DFT results

W2PtSi3 (Cm, monoclinic) by PET-OMAD-S (machine-learned potential) (remark: without LO-TO splitting) -> highest zone-center phonon frequency 407 cm⁻¹